{"compound": "amorphous SiO2 with 4.1 OH per nm²", "system": "etch step (*O)2SiF2 + H2O(g) → (*O)SiF2(OH) + *OH (H2O breaking the Si-O back bond; once the site has reacted with 1 HF), at a site where one Si atom starts bonded to F at 1.57, F at 1.58, O at 1.59, O at 1.61 Å, 1.45 nm² cell", "method": "transition-state theory on HSE06-D3(BJ)//r2SCAN+rVV10", "remark": "r2SCAN+rVV10 missed its lab check on barriers; one patch of a glass that a learned potential made; one site of one small amorphous model; the surface is metastable, as it has a lower form", "log10 of the rate of crossing the barrier in s⁻¹ (from the gas at 1 Torr, per free site, 250 °C)": -3.8, "log10 of the rate of crossing the barrier in s⁻¹ (from the gas at 1 Torr, per free site, 600 °C)": -1.5, "log10 of the rate constant of crossing the barrier in s⁻¹ (from the adsorbed state, 25 °C)": -8.2, "log10 of the rate constant of crossing the barrier in s⁻¹ (from the adsorbed state, 250 °C)": 0.5, "log10 of the rate constant of crossing the barrier in s⁻¹ (from the adsorbed state, 600 °C)": 5.1}
{"compound": "cyclo[CH(SiCl3)CHCHCHCH] adsorbed on Ni/Si-terminated NiSi(010) (axes b < a < c)", "method": "r2SCAN+rVV10//rev-vdW-DF2", "remark": "the same calculation in rev-vdW-DF2 missed its lab check", "adsorption energy (negative if bound) [eV]": -2.69, "formation energy (against HCl(g), SiH4(g), CH4(g) and H2(g)) [eV]": 1.39}
{"compound": "a free-standing (001) film of 6 cation layers cut from tetragonal (P42/nmc) HfO2", "system": "indexed on a 3.6 × 3.6 × 5.2 Å cell, with 3 H2O taken up on each face per 25 Å² cell", "method": "HSE06 on r2SCAN+rVV10 geometries", "remark": "not checked against measurements; the film left that phase as it relaxed, and what it became depends on the search; some molecules are loosely bound and turn easily; sensitive to the arrangement of H", "magnitude of the difference between its faces' vacuum levels [eV]": 0.04}
{"compound": "Zn", "space_group": "P63/mmc", "method": "RPBE", "cohesive energy [eV/atom]": 0.74, "experimental value": "Zn (hcp, P63/mmc): cohesive energy = 1.35 eV per atom (0 K)"}
{"compound": "rutile-phase TiO2 doped substitutionally with 1 Ba in place of Ti and interstitially with 2 H per 8 formula units", "system": "lowest arrangement found, stress-free, space group Cm, the ideal rutile cell's axes a ≤ b", "method": "PBEsol", "remark": "not checked against measurements; the rutile cell is partly reconstructed; undoped rutile TiO2 comes out much too soft; includes local shifts around the defects", "mean polar displacement of Ti along a [Å]": 0.012, "mean polar displacement of Ti along b [Å]": 0.022, "mean polar displacement of Ti along c [Å]": 0.000, "ionic polarization from formal charges [μC/cm²]": 5.4}
{"compound": "an interstitial O2 molecule in amorphous In-Ga-Zn oxide (In:Ga:Zn = 5:1:3)", "system": "at a site beside a void where it rests at charge 0 as a triplet O2 molecule, with O bonded to Zn at 2.47 Å, In at 2.64 Å, and O bonded to Zn at 2.40 Å", "method": "HSE06 (relaxed in HSE06)", "remark": "a learned potential made the glass; not checked against measurements, and a related check on crystals missed; one site in one model; includes a lasting rearrangement of the glass", "transition level below conduction band (0/-1) [eV]": 1.01, "transition level below conduction band (-1/-2) [eV]": 0.40}
{"compound": "non-crystalline In–Ga–Zn oxide with [In]:[Ga]:[Zn] = 3:1:2", "system": "In atom (bonded to 5 O at 2.03 to 2.30 Å), defect-free, quenched sample 5", "method": "r2SCAN with semicore states", "remark": "such values missed their lab check, which had only other elements; a learned potential made the glass", "quadrupole coupling C_Q of ¹¹⁵In [MHz]": 153}
{"compound": "SiH3(NMe2) adsorbed on bare Si0.5Ge0.5(100), with buckled dimers (p(2×2))", "system": "coverage 0.82 per nm², reacted: split into SiH3 (on Ge) and C2H6N (on Si), 1 Si-N bond opened", "method": "r2SCAN+rVV10", "remark": "this method missed its lab check; one random arrangement of the alloy; other products may be lower", "reactive adsorption energy from the gas (negative if exothermic) [eV]": -2.10}
{"compound": "hydrogen-terminated silicon (110) surface with one H atom on each topmost Si", "system": "reaction Si-H* + SiCl4 → Si-SiCl3* + HCl, 1.25 nm² cell", "method": "HSE06-D3(BJ)//r2SCAN+rVV10", "remark": "r2SCAN+rVV10 missed its lab check on barriers", "activation barrier (from the adsorbed state) [eV]": 2.73, "transition-state energy (relative to the separated reactants) [eV]": 2.31}
{"compound": "layered hexagonal (held flat) AlN with Sr on 4.17% of the cation sites and Sn on 4.17% of the cation sites", "system": "stress-free, one quasi-random Al44Sr2Sn2N48 cell", "method": "PBEsol", "remark": "not checked against measurements", "lattice constant a [Å]": 3.353, "lattice constant c [Å]": 4.255}
{"compound": "polar Pca2₁ ZrO2 containing In on 12.5% of cation sites together with compensating O-site vacancies on 3.12% of O sites", "system": "stress-free, one quasi-random Zr28In4O62 cell, uniform polarization reversal through the tetragonal structure", "method": "HSE06 on r2SCAN+rVV10 geometries", "calculated band gap (at the transition state) [eV]": 5.26}
{"compound": "GaN (gallium nitride)", "space_group": "No. 186", "system": "ordered Al-for-Ga substitution (1 per 2 Ga sites), wurtzite structure, neutral GaAlN2 cell of symmetry P3m1, Al fills whole (0001) planes, in tension along [0001], other stresses relaxed", "method": "r2SCAN", "strain energy (at 1% tensile strain) [meV/atom]": 1.2, "strain energy (at 2.5% tensile strain) [meV/atom]": 7.7, "strain energy (at 5% tensile strain) [meV/atom]": 30.8, "strain energy (at 7.5% tensile strain) [meV/atom]": 68.1, "strain energy (at 10% tensile strain) [meV/atom]": 117.5, "strain energy (at 12.5% tensile strain) [meV/atom]": 175.8}
{"compound": "(0001)-oriented β-Si3N4 with surface concentrations of 6.0 × 10¹⁴ NH2/cm² and 6.0 × 10¹⁴ NH/cm²", "system": "C atom (bonded to 2 H, O and C; one of 4 alike) of intact adsorbed Hf(OEt)4, coverage 0.67 per nm²", "method": "HSE06 ΔSCF on r2SCAN+rVV10 geometries", "remark": "its lab check passed, but had no case like this", "core-level C 1s binding energy (from the vacuum level of the adsorbate-free surface, calibrated to one measured line) [eV]": 290.42}
{"compound": "amorphous GaZnO_x (Ga/Zn = 1/5)", "system": "Zn atom (neighbours O at 1.96, 2.03 and 2.03 Å; H at 1.65 Å; nearest metal Zn at 2.77 Å; 1.65 Å from the defect) at interstitial H (charge -1; as H on metal; nearest metals Zn at 1.6 Å, Zn at 1.8 Å, Zn at 2.6 Å, Ga at 2.9 Å and Zn at 3.2 Å)", "method": "LAK ΔSCF on r2SCAN geometries", "remark": "not checked against measurements; a learned potential made the glass; usually not the lowest form at this charge; without the cell's charged background, about 0.2 eV higher per unit of positive charge", "core-level Zn 2p binding-energy shift (relative to its element's mean in the defect-free film) [eV]": 0.23}
{"compound": "HfBr4 on an otherwise clean Mo(110) surface", "system": "coverage 0.89 per nm², intact", "method": "r2SCAN+rVV10", "remark": "partly dissociated, with a bond stretched by over 18%", "shortest bond from adsorbate Hf to surface Mo [Å]": 2.74, "shortest bond from adsorbate Br to surface Mo [Å]": 2.69, "largest change in Br-Hf bond length on adsorption [Å]": 0.526}
{"compound": "substitutional nitrogen impurity (N_O) in low-density (4.75 g cm⁻³) amorphous InGaZnO4", "system": "at an O site originally bonded to In at 2.11 Å, In at 2.14 Å, In at 2.26 Å", "method": "HSE06", "remark": "a learned potential made the glass; not checked against measurements, and a related check on crystals missed; a single hole may be bound too weakly; one site in one model", "effective correlation energy U [eV]": 0.38}
{"compound": "bare W(110) surface", "system": "reaction [C2H3O2]* + HfCp2Cl2 → Cl* + [C2H3O2]Hf(C5H5)2Cl* (HfCp2Cl2 = dichlorobis(cyclopentadienyl)hafnium) at a full inhibitor layer of acetic acid (bound by AcOH → C2H3O2* + ½ H2; 7.4 per nm²), less one molecule per cell,, 1.48 nm² cell", "method": "rev-vdW-DF2//r2SCAN+rVV10", "remark": "not checked against measurements; a structure isn't fully relaxed; from a constrained structure, not a true saddle; the true top may be higher", "transition-state energy (relative to the separated reactants) [eV]": 1.82}
{"compound": "gaseous CH2Br2", "method": "PBE0-D3(BJ)", "dipole moment [D]": 1.43, "HOMO energy [eV]": -8.15, "calculated HOMO-LUMO gap [eV]": 7.03, "zero-point energy [kJ/mol]": 74.2, "standard entropy at 298 K [J/(mol K)]": 293, "harmonic wavenumber of the strongest infrared band [cm-1]": 668}
{"compound": "gaseous Mo(NH2)4⁺", "system": "doublet, cation of: tetraamidomolybdenum", "method": "ωB97X-D3(BJ)", "Mo-N distance (center to ligand) [Å]": 1.886, "smallest N-Mo-N angle [degrees]": 107, "largest N-Mo-N angle [degrees]": 114}
{"compound": "CoSi", "space_group": "P213", "system": "antisite disorder, long-range order parameter 0.50, where 1 is ordered and 0 random, begun with parallel moments, atoms at rest, averaged over directions, two spin channels in parallel", "method": "LDA + Kubo-Greenwood on PBEsol geometries", "remark": "not checked against measurements; spin mixing could raise it; the true value may be far higher, owing to localization; the lattice partly rebuilt itself on relaxing; a cell changed shape, which a film might not allow; not fully relaxed", "residual resistivity [μΩ cm]": 251}
{"compound": "isolated Cu adatom on Cu(111) with 0.25 ML N", "method": "transition-state theory on PBEsol with r2SCAN+rVV10's prefactor", "remark": "not checked against measurements; the added element's arrangement is assumed", "rate per path of hopping in the easiest direction (25 °C) [s⁻¹]": 0.0026, "rate per path of hopping in the easiest direction (100 °C) [s⁻¹]": 3.3, "rate per path of hopping in the easiest direction (250 °C) [s⁻¹]": 11000, "rate per path of hopping in the easiest direction (400 °C) [s⁻¹]": 1e+06}
{"compound": "hydrogen transfer from adsorbed Si3H8 to the Si-terminated (10-11) surface of hexagonal MoSi2 to form adsorbed SiH3SiH2SiH2", "method": "r2SCAN+rVV10//rev-vdW-DF2", "remark": "not checked against measurements; a bond is so stretched that an adsorbate may be little more than its pieces", "reaction energy (each species adsorbed separately) [eV]": -1.50}
{"compound": "gaseous bis(tert-butyl)tellurium (Te(tBu)2)", "system": "C atom (bonded to 3 H and C; one of 6 alike), isolated molecule", "method": "r2SCAN ΔSCF on r2SCAN+rVV10 geometries", "remark": "its lab check passed, but lacked some of these elements", "core-level C 1s binding energy (from the vacuum level, calibrated to one measured line) [eV]": 290.32, "core-level C 1s binding-energy shift (relative to C bonded to 4 H in gaseous CH4) [eV]": -0.52, "initial-state part of the C 1s shift (relative to C bonded to 4 H in gaseous CH4) [eV]": 0.45, "final-state (screening) part of the C 1s shift (relative to C bonded to 4 H in gaseous CH4) [eV]": -0.97}
{"compound": "non-crystalline Ta2O5 with 4.7 surface OH groups per square nanometer", "system": "H2 adsorbed on a full inhibitor layer of aniline (bound by aniline + OH* → C6H6N* + H2O; 3.9 per nm²), 1.27 nm² cell", "method": "r2SCAN+rVV10", "remark": "one patch of a glass that a learned potential made; the slab has a lower form", "shortest distance from the molecule's H to the surface's Ta [Å]": 3.27, "net Bader charge of the adsorbed molecule [e]": 0.00}
{"compound": "dissociation of adsorbed HCN into adsorbed CN and H on Rh(111)", "method": "RPBE//rev-vdW-DF2", "remark": "not checked against measurements", "reaction energy (each species adsorbed separately) [eV]": 0.04}
{"compound": "amorphous In2O3", "system": "In atom (bonded to 5 O; to 6 O without the defect; 3.51 Å from the defect) at an O vacancy holding one H (charge +1; as H on metal; the missing O was bonded to 4 In; nearest metals In at 1.8 Å, In at 2.6 Å, In at 2.6 Å, In at 3.6 Å and In at 3.6 Å)", "method": "HSE06 on r2SCAN geometries", "remark": "such values missed their lab check, which had only other elements; a learned potential made the glass; includes a lasting rearrangement of the glass", "quadrupole coupling C_Q of ¹¹⁵In [MHz]": 140}
{"compound": "gaseous TiCl3", "method": "PBE0-D3(BJ)", "dipole moment [D]": 0.00, "HOMO energy [eV]": -7.67, "calculated HOMO-LUMO gap [eV]": 4.49, "zero-point energy [kJ/mol]": 9.9, "standard entropy at 298 K [J/(mol K)]": 333}
{"compound": "As dangling bond (backed by one As, one Ga and one In) with added F near the interface of Al2O3 on As-terminated In0.5Ga0.5As(001)", "system": "1.3 Å into the In0.5Ga0.5As from interface 2, the lower As-terminated (001) face of In0.5Ga0.5As against Al2O3", "method": "HISS", "remark": "one site in one model; the site was built around H, so may be tight; a lower structure may be missing; the passivant doesn't stay bonded at the defect; the defect moves or rebonds away from this site; not checked against measurements", "binding energy (positive if bound) relative to a free F atom (charge -1 before and after) [eV]": 4.09, "binding energy (positive if bound) relative to a free F atom (Fermi level at mid-gap of In0.5Ga0.5As) [eV]": 4.09, "binding energy (positive if bound) relative to a free F atom (Fermi level at the CBM of In0.5Ga0.5As) [eV]": 4.50}
{"compound": "isolated neutral C–Cu atom pair", "system": "lowest electronic state found, head-on collision, by centre-of-mass energy", "method": "scalar-relativistic Hartree-Fock", "remark": "not checked against measurements", "distance of closest approach (at 1 eV) [Å]": 1.489, "distance of closest approach (at 3 eV) [Å]": 1.371, "distance of closest approach (at 10 eV) [Å]": 1.162, "distance of closest approach (at 30 eV) [Å]": 0.935, "distance of closest approach (at 100 eV) [Å]": 0.703, "distance of closest approach (at 300 eV) [Å]": 0.528}
{"compound": "gaseous SiHClBrI", "system": "name: bromochloroiodosilane", "method": "ωB97M-V//ωB97X-D3(BJ)", "change in the cation's energy on relaxing from the neutral's geometry [eV]": -0.40}
{"compound": "gas-phase dissociative electron attachment e⁻ + Ni(OMe) → Ni + OCH3⁻", "method": "PBE0-D3(BJ)//ωB97X-D3(BJ)", "remark": "not checked against measurements; the double hybrid and the other functionals disagree", "thermochemical threshold energy at 0 K [eV]": 1.19}
{"compound": "AlMe3 adsorbed on bare MgO(100)", "system": "coverage 0.71 per nm², intact", "method": "RPA+rSE@PBEsol//r2SCAN+rVV10", "remark": "not checked against measurements; counts from the monomer, though the vapour can be largely dimers", "adsorption energy (negative if bound) [eV]": -1.85}